Calculated properties

crystal & symmetry & case & functional & remark & work function [eV] & expt. \\
\hline
β-MoGe2 & I4/mmm & (100) surface, 9.9 Å film & r²SCAN & - & 4.70 & - \\
TiNb & - & (110) film, about 10 Å thick, with Ga for the outermost Nb & HSE12s & - & 4.18 & - \\
LaIrGe2(001) surface & Cmcm & 8.7 Å film & rev-vdW-DF2 & - & 4.10 & - \\
Ti3NbRu4(110) surface & P4/mmm & 10.8 Å film & GGA-PBEsol & - & 4.57 & - \\
Hf2RhAu3(110) surface & P4mm & 9.8 Å film & HISS & - & 4.70 & - \\
Nb3Al2 & P4/mbm & (100) surface, 17.4 Å film & GGA-PBEsol & - & 4.28 & - \\
FeCo6Ga3(010) surface & P21/m & 4.0 Å film & r²SCAN & - & 4.65 & - \\
body-centered tetragonal Sn(101) surface & I4/mmm & 7.7 Å film & r2SCAN+SOC & - & 3.92 & Sn (β, tetragonal, I41/amd): work function = 4.38 eV (photoelectric) \\
Ag8Al & I4/mmm & (001) surface, 4.1 Å film & r²SCAN & - & 4.31 & - \\
HfPdSi & P21/m & (010) surface, 7.8 Å film & GGA-PBEsol & - & 4.44 & - \\
Ta3As & I-4 & (110) surface, 14.5 Å film & HSE & - & 3.67 & - \\
Sc3ZnAl2(110) surface & P4/mmm & 9.3 Å film & HSE & doubtful: the cells may differ in a second way, such as a distortion that only some of them made, so their differences needn't come from the stated change & 3.76 & - \\
Fe2Ga3(0001) surface & P-3m1 & 19.5 Å film & r²SCAN & - & 4.80 & - \\
TaNb4Mn5(101) surface & P4/mmm & 11.9 Å film & WC & - & 3.32 & - \\
CaCu2Zn2(100) surface & I4/mmm & 6.2 Å film & BLYP & - & 2.62 & - \\
Al2SiSe(110) surface & I-42d & 6.0 Å film & GGA-PBEsol & doubtful & 4.91 & - \\